{"compound": "W₃Ru", "space_group": "#223", "system": "substitutional vanadium on the W site, on 1 of 24 sublattice sites", "method": "r2SCAN", "a-axis length [Å]": 4.971, "average distance from the impurity site to the 14 nearest atoms [Å]": 2.869, "change in cell volume per atom [%]": -0.540}
{"compound": "SrSn₂Te₃", "space_group": "#26", "system": "substitutional Ge on the Sn site (6-fold site), on 1 of 8 sublattice sites", "method": "r2SCAN", "a-axis length [Å]": 4.339, "length of lattice vector b [Å]": 11.80, "unit-cell parameter c [Å]": 7.980, "average distance from the impurity site to the 6 nearest atoms [Å]": 3.194, "change in cell volume per atom [%]": -1.015}
{"compound": "TiSn₃S₈", "space_group": "#164", "system": "substitutional Sb on the S site (site 3 of 4), on 1 of 24 sublattice sites", "method": "r2SCAN+D3(BJ)", "a-axis length [Å]": 3.610, "unit-cell parameter c [Å]": 23.81, "average distance from the impurity site to the 3 nearest atoms [Å]": 2.891, "change in cell volume per atom [%]": 1.622}
{"compound": "Mg₂HgS₃", "space_group": "#43", "system": "substitutional Sb on the Hg site, on 1 of 4 sublattice sites", "method": "r2SCAN", "a-axis length [Å]": 8.128, "length of lattice vector b [Å]": 24.64, "unit-cell parameter c [Å]": 11.57, "average distance from the impurity site to the 4 nearest atoms [Å]": 2.800, "change in cell volume per atom [%]": 1.902}
{"compound": "ZrHf₂S", "space_group": "#63", "method": "r2SCAN", "a-axis length [Å]": 3.586, "length of lattice vector b [Å]": 10.10, "unit-cell parameter c [Å]": 8.394, "crystal density [g/cm^3]": 10.49, "nearest-neighbor distance averaged over all atoms [Å]": 2.679, "average distance from S to its 9 nearest neighbors [Å]": 2.747}
{"compound": "BaSrAl₂", "space_group": "#63", "method": "PBEsol", "a-axis length [Å]": 4.524, "length of lattice vector b [Å]": 17.43, "unit-cell parameter c [Å]": 7.755, "crystal density [g/cm^3]": 3.030, "nearest-neighbor distance averaged over all atoms [Å]": 3.037, "separation of the closest pair of atoms [Å]": 2.592}
{"compound": "Cd5S3Se2", "space_group": "Cm", "system": "As substituting for S (site 1 of 2), 1 in 9", "method": "r2SCAN", "a-axis length [Å]": 7.342, "length of lattice vector b [Å]": 21.27, "unit-cell parameter c [Å]": 4.236, "average distance from the impurity site to the 4 nearest atoms [Å]": 2.589, "change in cell volume per atom [%]": 0.711}
{"compound": "BaO₂ (barium peroxide)", "space_group": "#71", "method": "HSE06", "a-axis length [Å]": 4.456, "length of lattice vector b [Å]": 4.702, "unit-cell parameter c [Å]": 5.232, "crystal density [g/cm^3]": 5.130, "nearest-neighbor distance averaged over all atoms [Å]": 1.891, "average distance from Ba to its 8 nearest neighbors [Å]": 2.734, "measured": "BaO2 (tetragonal, I4/mmm): density = 5.43 g/cm³"}
{"compound": "InAlP₂", "space_group": "#39", "system": "substitutional Cd on the In site (site 1 of 2), on 1 of 8 sublattice sites", "method": "r2SCAN", "a-axis length [Å]": 8.039, "length of lattice vector b [Å]": 7.980, "unit-cell parameter c [Å]": 11.43, "average distance from the impurity site to the 4 nearest atoms [Å]": 2.551, "change in cell volume per atom [%]": -0.141}
{"compound": "MgAuBiTe₃", "space_group": "#11", "system": "substitutional Na on the Mg site, on 1 of 4 sublattice sites", "method": "r2SCAN", "a-axis length [Å]": 8.881, "length of lattice vector b [Å]": 4.413, "unit-cell parameter c [Å]": 9.781, "average distance from the impurity site to the 6 nearest atoms [Å]": 3.175, "change in cell volume per atom [%]": 3.359}
{"compound": "Zr₂V₃Ir", "space_group": "#166", "method": "r2SCAN", "a-axis length [Å]": 5.181, "unit-cell parameter c [Å]": 12.78}
{"compound": "Ti₄RuAlN₂", "space_group": "#187", "system": "substitutional Sb on the Ru site, on 1 of 4 sublattice sites", "method": "r2SCAN", "a-axis length [Å]": 2.968, "unit-cell parameter c [Å]": 13.49, "average distance from the impurity site to the 12 nearest atoms [Å]": 2.885, "change in cell volume per atom [%]": 2.113}
{"compound": "RhIn₅", "space_group": "#51", "method": "r2SCAN", "a-axis length [Å]": 8.891, "length of lattice vector b [Å]": 4.124, "unit-cell parameter c [Å]": 7.419}
{"compound": "Ba₂ZrTiO₆", "space_group": "#225", "method": "r2SCAN", "a-axis length [Å]": 8.190}
{"compound": "magnetite (ferroferric oxide)", "space_group": "#227", "system": "substitutional Pb on the Fe site (4-fold site), 4.17% Pb doping", "method": "r2SCAN", "a-axis length [Å]": 8.522, "average distance from the impurity site to the 4 nearest atoms [Å]": 2.266, "change in cell volume per atom [%]": 2.556}
{"compound": "Cd5S2Se3", "space_group": "Imm2", "method": "HSE06", "a-axis length [Å]": 4.270, "length of lattice vector b [Å]": 21.39, "unit-cell parameter c [Å]": 6.038, "crystal density [g/cm^3]": 5.197, "nearest-neighbor distance averaged over all atoms [Å]": 2.595, "separation of the closest pair of atoms [Å]": 2.558}
{"compound": "HfZrB₄", "space_group": "#191", "method": "r2SCAN", "a-axis length [Å]": 3.150, "unit-cell parameter c [Å]": 7.038}
{"compound": "Zr₅S₂Se₈", "space_group": "#2", "system": "substitutional As on the S site, on 1 of 4 sublattice sites", "method": "r2SCAN+D3(BJ)", "a-axis length [Å]": 3.774, "length of lattice vector b [Å]": 7.133, "unit-cell parameter c [Å]": 14.39, "average distance from the impurity site to the 3 nearest atoms [Å]": 2.659, "change in cell volume per atom [%]": -0.945}
{"compound": "Sn3GeS4Se4", "system": "Cl substituting for S (site 3 of 4) in a sheet, 1 in 12", "method": "r2SCAN", "a-axis length [Å]": 3.719, "length of lattice vector b [Å]": 12.79, "z_max − z_min of the atomic positions [Å]": 3.337, "average distance from the impurity site to the 3 nearest atoms [Å]": 2.790, "relative change in area per atom [%]": 0.615}
{"compound": "WCo₂Ni", "space_group": "#139", "method": "r2SCAN", "a-axis length [Å]": 3.613, "unit-cell parameter c [Å]": 6.992, "crystal density [g/cm^3]": 13.11, "nearest-neighbor distance averaged over all atoms [Å]": 2.514, "separation of the closest pair of atoms [Å]": 2.514}
{"compound": "Mg2CuAlSe4", "space_group": "I-42m", "system": "Ag substituting for Mg, 1 in 8", "method": "r2SCAN", "a-axis length [Å]": 5.731, "unit-cell parameter c [Å]": 11.63, "average distance from the impurity site to the 4 nearest atoms [Å]": 2.617, "change in cell volume per atom [%]": 0.140}
{"compound": "hexagonal tungsten disilicide", "space_group": "#180", "system": "substitutional Pd on the Si site, on 1 of 18 sublattice sites", "method": "r2SCAN", "a-axis length [Å]": 4.648, "unit-cell parameter c [Å]": 6.514, "average distance from the impurity site to the 10 nearest atoms [Å]": 2.635, "change in cell volume per atom [%]": 1.492}
{"compound": "Cd₈S₄SeTe₃", "space_group": "#8", "method": "r2SCAN", "a-axis length [Å]": 16.13, "length of lattice vector b [Å]": 4.362, "unit-cell parameter c [Å]": 15.07, "conventional unit cell angle β [degrees]": 117.8}
{"compound": "Na2PbMnCl6", "space_group": "R3", "system": "Sb substituting for Mn, 1 in 4", "method": "r2SCAN", "a-axis length [Å]": 6.939, "unit-cell parameter c [Å]": 19.02, "average distance from the impurity site to the 6 nearest atoms [Å]": 2.818, "change in cell volume per atom [%]": 2.661}